First-principles data

| Compound | Space group | System | Method | Remark | Result |
|---|---|---|---|---|---|
| Cs2AgCuO4 | Amm2, no. 38 | - | PBEsol+DMFT | - | maximum dynamically screened moment of a d shell in the paramagnetic state 0.020 μ_B; instantaneous d-shell moment (maximum over sites) 0.827 μ_B |
| CaCo2P2 | P4/nmm, no. 129 | (100)-oriented surface, d_slab = 3.8 Å | PBEsol+DMFT | - | maximum dynamically screened moment of a d shell in the paramagnetic state 0.630 μ_B; instantaneous d-shell moment (maximum over sites) 1.485 μ_B; quasiparticle mass enhancement factor m*/m_b 1.769 |
| TiNi2Al | Fm-3m | - | PBEsol+DMFT | - | maximum dynamically screened moment of a d shell in the paramagnetic state 0.140 μ_B; instantaneous d-shell moment (maximum over sites) 1.606 μ_B; quasiparticle mass enhancement factor m*/m_b 1.295 |
| CuTi2Te4 | I41/amd, no. 141 | - | PBEsol+DMFT | - | maximum dynamically screened moment of a d shell in the paramagnetic state 0.354 μ_B; instantaneous d-shell moment (maximum over sites) 1.583 μ_B |
| Fe2PtAl3 | P4/mmm, no. 123 | (101)-oriented surface, d_slab = 11.0 Å | PBEsol+DMFT | - | maximum dynamically screened moment of a d shell in the paramagnetic state 2.455 μ_B; instantaneous d-shell moment (maximum over sites) 2.650 μ_B |
| Y2CuO4 | Cmce, no. 64 | - | PBEsol+DMFT | - | maximum dynamically screened moment of a d shell in the paramagnetic state 0.729 μ_B; instantaneous d-shell moment (maximum over sites) 0.906 μ_B |
| CrGa2Sb2 | Ibam, no. 72 | (010)-oriented surface, d_slab = 5.8 Å | PBEsol+DMFT | - | maximum dynamically screened moment of a d shell in the paramagnetic state 2.342 μ_B; instantaneous d-shell moment (maximum over sites) 2.864 μ_B |
| GeCu2O4 | Fddd | - | PBEsol+DMFT | - | maximum dynamically screened moment of a d shell in the paramagnetic state 0.857 μ_B; instantaneous d-shell moment (maximum over sites) 0.940 μ_B |
| La2FeIr4Ge3 | P-4m2, no. 115 | neutral Ge antisite on the Ir site (GeIr) (site 2 of 3), periodic cell with 30 atoms | PBEsol+DMFT | not the ground state | maximum dynamically screened moment of a d shell in the paramagnetic state 2.352 μ_B; instantaneous d-shell moment (maximum over sites) 2.641 μ_B |
| Sc3Pd2Ni | P4/mmm, no. 123 | neutral Ni vacancy (VNi), periodic cell with 24 atoms | PBEsol+DMFT | - | maximum dynamically screened moment of a d shell in the paramagnetic state 0.075 μ_B; instantaneous d-shell moment (maximum over sites) 1.034 μ_B |
| LiVOsPb | F-43m, no. 216 | - | PBEsol+DMFT | - | maximum dynamically screened moment of a d shell in the paramagnetic state 0.095 μ_B; instantaneous d-shell moment (maximum over sites) 1.874 μ_B |
| NbWCrN3 | Cm | neutral Cr vacancy, 24-atom cell | PBEsol+DMFT | - | maximum dynamically screened moment of a d shell in the paramagnetic state 3.124 μ_B; instantaneous d-shell moment (maximum over sites) 3.374 μ_B |
| awaruite (Ni3Fe) | - | Ti-on-Fe substitution (TiFe), Ti doping level: 25% | PBEsol+DMFT | - | maximum dynamically screened moment of a d shell in the paramagnetic state 2.546 μ_B; instantaneous d-shell moment (maximum over sites) 2.755 μ_B |
| Ca3MnN3 | Cmcm, no. 63 | - | PBEsol+DMFT | - | maximum dynamically screened moment of a d shell in the paramagnetic state 2.043 μ_B; instantaneous d-shell moment (maximum over sites) 2.483 μ_B |
| Co5Si3 | P63/mcm, no. 193 | neutral Co vacancy (VCo) (8-fold site), periodic cell with 32 atoms | PBEsol+DMFT | - | maximum dynamically screened moment of a d shell in the paramagnetic state 0.417 μ_B; instantaneous d-shell moment (maximum over sites) 1.418 μ_B |
| Mn2CoAl | P4mm, no. 99 | (110)-oriented surface, d_slab = 4.0 Å | PBEsol+DMFT | - | maximum dynamically screened moment of a d shell in the paramagnetic state 3.738 μ_B; instantaneous d-shell moment (maximum over sites) 3.855 μ_B |
| LiLa2FeO6 | R-3 | - | PBEsol+DMFT | not the ground state | maximum dynamically screened moment of a d shell in the paramagnetic state 2.821 μ_B; instantaneous d-shell moment (maximum over sites) 3.092 μ_B |
| Co3Cu3S8 | R-3m, no. 166 | - | PBEsol+DMFT | - | maximum dynamically screened moment of a d shell in the paramagnetic state 0.065 μ_B; instantaneous d-shell moment (maximum over sites) 1.307 μ_B |
| MnIr5 | - | (010)-cut slab, about 11 Å thick, with platinum in place of the outermost iridium | PBEsol+DMFT | - | maximum dynamically screened moment of a d shell in the paramagnetic state 3.015 μ_B; instantaneous d-shell moment (maximum over sites) 3.333 μ_B |
| MoVS3Se | P1, no. 1 | Sb-on-Mo substitution (Sb_Mo) (next to 4 S and 2 Se), 1 of 4 replaced | PBEsol+DMFT | - | maximum dynamically screened moment of a d shell in the paramagnetic state 0.364 μ_B; instantaneous d-shell moment (maximum over sites) 1.839 μ_B |
| Cr4GeSe8 | F-43m, no. 216 | neutral Se antisite on the Cr site (SeCr), periodic cell with 26 atoms | PBEsol+DMFT | - | maximum dynamically screened moment of a d shell in the paramagnetic state 3.191 μ_B; instantaneous d-shell moment (maximum over sites) 3.419 μ_B |
| PtSnV2Se8 | C2/m, no. 12 | - | PBEsol+DMFT | - | maximum dynamically screened moment of a d shell in the paramagnetic state 1.285 μ_B; instantaneous d-shell moment (maximum over sites) 2.107 μ_B; quasiparticle mass enhancement factor m*/m_b 2.210 |
| Cr3Se8 | R-3 | neutral Se vacancy (4-fold site), 33-atom cell | PBEsol+DMFT | - | maximum dynamically screened moment of a d shell in the paramagnetic state 3.585 μ_B; instantaneous d-shell moment (maximum over sites) 3.768 μ_B |
| Co2NiAl5 | R-3m, no. 166 | Cu-on-Co substitution (CuCo), Cu doping level: 12.5% | PBEsol+DMFT | - | maximum dynamically screened moment of a d shell in the paramagnetic state 0.803 μ_B; instantaneous d-shell moment (maximum over sites) 1.578 μ_B |
| B2 RuAl | - | Pd-on-Al substitution (PdAl), 1 of 16 replaced | PBEsol+DMFT | - | maximum dynamically screened moment of a d shell in the paramagnetic state 0.145 μ_B; instantaneous d-shell moment (maximum over sites) 1.439 μ_B |
| Heusler TiCo2Al | Fm-3m, no. 225 | Pt-on-Co substitution (PtCo), 1 of 16 replaced | PBEsol+DMFT | - | maximum dynamically screened moment of a d shell in the paramagnetic state 0.435 μ_B; instantaneous d-shell moment (maximum over sites) 1.584 μ_B |
| FeCoPtNi5 | P4/mmm, no. 123 | Zn-on-Pt substitution (ZnPt), 1 of 4 replaced | PBEsol+DMFT | - | maximum dynamically screened moment of a d shell in the paramagnetic state 2.569 μ_B; instantaneous d-shell moment (maximum over sites) 2.779 μ_B |
| VWSn | I4/mmm, no. 139 | (110)-oriented surface, d_slab = 6.7 Å | PBEsol+DMFT | - | maximum dynamically screened moment of a d shell in the paramagnetic state 0.975 μ_B; instantaneous d-shell moment (maximum over sites) 2.119 μ_B; quasiparticle mass enhancement factor m*/m_b 1.688 |
| CrTi2NbN4 | P2/m, no. 10 | Hf-on-Nb substitution (HfNb), 1 of 4 replaced | PBEsol+DMFT | - | maximum dynamically screened moment of a d shell in the paramagnetic state 2.108 μ_B; instantaneous d-shell moment (maximum over sites) 2.557 μ_B |
| Ti2CrIr | P4/mmm, no. 123 | Mn-on-Cr substitution (MnCr), Mn doping level: 25% | PBEsol+DMFT | - | maximum dynamically screened moment of a d shell in the paramagnetic state 0.569 μ_B; instantaneous d-shell moment (maximum over sites) 2.051 μ_B |
| 2H-BaNiO3 | P63/mmc, no. 194 | vanadium-on-Ni substitution, 1 of 6 replaced | PBEsol+DMFT | - | maximum dynamically screened moment of a d shell in the paramagnetic state 0.464 μ_B; instantaneous d-shell moment (maximum over sites) 1.396 μ_B |
| gamma-MoC | P-6m2, no. 187 | - | PBEsol+DMFT | - | maximum dynamically screened moment of a d shell in the paramagnetic state 0.085 μ_B; instantaneous d-shell moment (maximum over sites) 1.703 μ_B |